Simulation summary

tetragonal double perovskite strontium zinc tungstate was studied in r2SCAN meta-GGA, where its ΔHf equals -2.7 eV per atom.
SrCa2MgSi2 (Pmc21) was studied in r²SCAN+rVV10, where its ΔHf equals -0.5 eV per atom.